Simulation summary

[r²SCAN] ZrO2:Tm (Pca2₁, 18.8% cation-site substitution, 4.69% of O sites vacant for charge balance), stress-free, one quasi-random Zr26Tm6O61 cell (remark: not checked against measurements; the polar phase is strongly distorted): mean electronic dielectric constant = 4.79
[GGA-PBEsol] P21/c monoclinic phase of HfO2 with Sm dopants at 6.25% of cation sites and charge-neutralizing O vacancies at 1.56% of sites, stress-free, one quasi-random Hf30Sm2O63 cell (remark: not checked against measurements): mean electronic dielectric constant = 4.88
[GGA-PBEsol] ZrO2:Cr (Pca2₁, 12.5% cation-site substitution, 3.12% of O sites vacant for charge balance), stress-free, one quasi-random Zr28Cr4O62 cell (remark: not checked against measurements): mean electronic dielectric constant = 5.76
[r²SCAN] polar orthorhombic (Pca21) HfO2 with Ga on 18.8% of the cation sites and compensating vacancies on 4.69% of the O sites, stress-free, one quasi-random Hf26Ga6O61 cell (remark: not checked against measurements): mean electronic dielectric constant = 4.53
[HSE] tetragonal Hf0.5Zr0.5O2 (P42/nmc) with cation sites 6.25% occupied by Sn and O sites 1.56% vacant, uncompensated, stress-free, one quasi-random Hf15Zr15Sn2O63 cell (remark: not checked against measurements; the tetragonal cell is distorted, and is tetragonal only on average): mean electronic dielectric constant = 4.63
[GGA-PBEsol] Ca-doped tetragonal (P42/nmc) HfO2 with Ca on 3.12% of cation sites and compensating vacancies on 1.56% of O sites, clamped to the polar phase's (001) plane at -1% biaxial strain, in its own lowest orientation, one quasi-random Hf31CaO63 cell (remark: not checked against measurements): mean electronic dielectric constant = 5.12
[DFT-LDA] lanthanum and tantalum co-doped tetragonal-phase HfO2 (P42/nmc), at 3.12% and 3.12% of cation sites, respectively, stress-free, one quasi-random Hf30LaTaO64 cell (remark: not checked against measurements; the tetragonal cell is distorted, and is tetragonal only on average): mean electronic dielectric constant = 5.22
[r²SCAN] tetragonal (P42/nmc) Hf0.5Zr0.5O2 with Al on 6.25% of the cation sites, Gd on 6.25% of the cation sites and compensating vacancies on 3.12% of the O sites, stress-free, one quasi-random Hf14Zr14Al2Gd2O62 cell (remark: not checked against measurements; the tetragonal cell is distorted, and is tetragonal only on average): mean electronic dielectric constant = 4.70
[r²SCAN+rVV10] P21/c monoclinic phase of Hf0.5Zr0.5O2 with Y dopants at 12.5% of cation sites and charge-neutralizing O vacancies at 3.12% of sites, stress-free, one quasi-random Hf14Zr14Y4O62 cell (remark: not checked against measurements): mean electronic dielectric constant = 4.58
[r²SCAN+rVV10] charge-compensated Gd/Ga co-doped polar orthorhombic ZrO2 (Pca2_1) with Gd on 3.12% and Ga on 3.12% of cation sites and vacancies on 1.56% of O sites, stress-free, one quasi-random Zr30GdGaO63 cell (remark: not checked against measurements): mean electronic dielectric constant = 4.99
[r²SCAN+rVV10] Hf0.5Zr0.5O2:Mg (Pca2₁, 3.12% cation-site substitution, 1.56% of O sites vacant for charge balance), stress-free, one quasi-random Zr16Hf15MgO63 cell (remark: not checked against measurements): mean electronic dielectric constant = 4.83
[r²SCAN+rVV10] Ge-substituted Pca2₁ Hf0.25Zr0.75O2, 6.25% of cation sites, stress-free, one quasi-random Zr23Hf7Ge2O64 cell (remark: not checked against measurements): mean electronic dielectric constant = 4.93
[HSE] P21/c monoclinic phase of Hf0.5Zr0.5O2 with Pb dopants at 3.12% of cation sites and charge-neutralizing O vacancies at 1.56% of sites, stress-free, one quasi-random Zr16Hf15PbO63 cell (remark: not checked against measurements): mean electronic dielectric constant = 4.45
[GGA-PBEsol] Ga-doped tetragonal (P42/nmc) ZrO2 with Ga on 6.25% of cation sites and compensating vacancies on 1.56% of O sites, clamped to the polar phase's (111) plane at +1% biaxial strain, in its own lowest orientation, one quasi-random Zr30Ga2O63 cell (remark: not checked against measurements): mean electronic dielectric constant = 5.47
[HSE] tetragonal (P42/nmc) HfO2 with La on 6.25% of the cation sites, Al on 6.25% of the cation sites and compensating vacancies on 3.12% of the O sites, stress-free, one quasi-random Hf28La2Al2O62 cell (remark: not checked against measurements; the tetragonal cell is distorted, and is tetragonal only on average): mean electronic dielectric constant = 4.33
[r²SCAN] tetragonal (P42/nmc) HfO2 with Zr on 25% of the cation sites, stress-free, one quasi-random Hf24Zr8O64 cell (remark: not checked against measurements): mean electronic dielectric constant = 4.82
[r²SCAN] Sc-doped tetragonal (P42/nmc) ZrO2 with Sc on 18.8% of cation sites and compensating vacancies on 4.69% of O sites, stress-free, one quasi-random Zr26Sc6O61 cell (remark: not checked against measurements): mean electronic dielectric constant = 4.96
[r²SCAN+rVV10] tetragonal polymorph of ZrO2 (P42/nmc) with cerium replacing 6.25% of the host cations, clamped to the polar phase's (111) plane at +2% biaxial strain, in its own lowest orientation, one quasi-random Zr30Ce2O64 cell (remark: not checked against measurements): mean electronic dielectric constant = 5.18
[r²SCAN] polar orthorhombic Hf0.5Zr0.5O2 (space group Pca2_1) with 12.5% of the cations replaced by Sc and 12.5% by Nb, stress-free, one quasi-random Hf12Zr12Sc4Nb4O64 cell (remark: not checked against measurements): mean electronic dielectric constant = 5.06
[r²SCAN+rVV10] polar orthorhombic (Pca21) Hf0.5Zr0.5O2 with Yb on 6.25% of the cation sites and compensating vacancies on 1.56% of the O sites, stress-free, one quasi-random Hf15Zr15Yb2O63 cell (remark: not checked against measurements): mean electronic dielectric constant = 4.82
[r²SCAN+rVV10] Ba-doped tetragonal (P42/nmc) Hf0.5Zr0.5O2 with Ba on 3.12% of cation sites and compensating vacancies on 1.56% of O sites, clamped to the polar phase's (111) plane at -3% biaxial strain, in its own lowest orientation, one quasi-random Zr16Hf15BaO63 cell (remark: not checked against measurements; the tetragonal cell is distorted, and is tetragonal only on average): mean electronic dielectric constant = 4.74
[r²SCAN] Sc-doped tetragonal (P42/nmc) Hf0.5Zr0.5O2 with Sc on 6.25% of cation sites and compensating vacancies on 1.56% of O sites, clamped to the polar phase's (111) plane at -3% biaxial strain, in its own lowest orientation, one quasi-random Hf15Zr15Sc2O63 cell (remark: not checked against measurements; the tetragonal cell is distorted, and is tetragonal only on average): mean electronic dielectric constant = 4.71
[HSE] Hf0.5Zr0.5O2 with the monoclinic P21/c structure and 12.5% cationic substitution by C, stress-free, one quasi-random Hf14Zr14C4O64 cell (remark: not checked against measurements): mean electronic dielectric constant = 4.07
[r²SCAN+rVV10] ZrO2:Dy (Pca2₁, 6.25% cation-site substitution, 1.56% of O sites vacant for charge balance), stress-free, one quasi-random Zr30Dy2O63 cell (remark: not checked against measurements): mean electronic dielectric constant = 4.98